DFT results

monoclinic Bi$_4$O$_5$Se (space group C2/c, no. 15) by r2SCAN+rVV10 => D$_{calc}$ 9.45 g/cm³, decomposition energy (negative if stable) 34 meV per atom, E$_{coh}$ per atom 3.91 eV/atom
InAs (space group I-4m2) by PBE => D$_{calc}$ 6.73 g/cm³, E$_{coh}$ per atom 2.61 eV/atom, density of states at the Fermi level 0.42 per eV per atom [expt.: InAs (F-43m): cohesive energy = 3.13 eV per atom (atomisation enthalpy); InAs (sphalerite, F-43m): density = 5.66 g/cm³]
monoclinic CsTaO$_3$ (caesium tantalate) (space group C2/m, no. 12) by r2SCAN => D$_{calc}$ 6.76 g/cm³, E$_{coh}$ per atom 6.28 eV/atom
LiInSi$_2$O$_6$ pyroxene by r2SCAN => D$_{calc}$ 4.04 g/cm³, decomposition energy (negative if stable) 0 meV per atom, E$_{coh}$ per atom 5.69 eV/atom